Simulation summary

[r2SCAN+rVV10] I41/amd Sn(101) on P213 RhSi(111), fit 2: work of separation = 2.58 J m-2, shortest interatomic distance across the interface = 2.59 angstrom